Simulation summary

Q: What does DFT-r2SCAN give for trigonal KScMnCl6 (P312)?
A: The maximum local spin moment is 4.569 μB.

Task: estimate the DFT-HSE06 result for trigonal Cu3O (P-31m) (at 12 GPa) (remark: doubtful).
Answer: calculated minimum vertical band gap 0.851 eV

Q: What does DFT-PBEsol give for LaSeO3F (P-1) (-1.5% uniaxial strain along [001]) (remark: without LO-TO splitting)?
A: The highest phonon wavenumber at q = 0 (without LO–TO splitting) is 828 cm^-1.

Q: What does PET-MAD-S 1.6 (machine-learned potential) give for tetragonal Hg2Mg2Se3Te (P-4m2) (ε_biax = -0.8% in the (100) plane)?
A: The total energy per atom referenced to zero strain is 0.773 meV/atom and the average in-plane stress (tensile positive) is -0.535 GPa.

Q: What does r2SCAN+rVV10 give for cubic ScZrRuPt (F-43m)?
A: The average DOS within approximately ±0.2 eV of the Fermi level is 0.699 states/eV per atom and the average band velocity magnitude at E_F is 4.643 10⁵ m/s.

Q: What does AM05 give for tetragonal CdZn2STe2 (I-4m2)?
A: The directionally averaged hole effective mass (harmonic mean) is 0.185 m_e.

Q: What does DFT-r2SCAN give for CsLiTeBr5Cl (P1)?
A: The volumetric mass density is 3.388 g/cm^3, the mean distance to the closest neighbouring atom is 2.735 Å, the a is 6.910 Å, the cell parameter along the b axis is 6.945 Å, the unit-cell parameter c is 8.175 Å and the average nearest-neighbor distance around Cl (CN = 2) is 2.545 Å.

Q: What does PET-OMAD-S (machine-learned potential) give for hexagonal HfP2 (P6/mmm) (remark: without LO-TO splitting)?
A: The highest phonon wavenumber at q = 0 (without LO–TO splitting) is 266 cm^-1.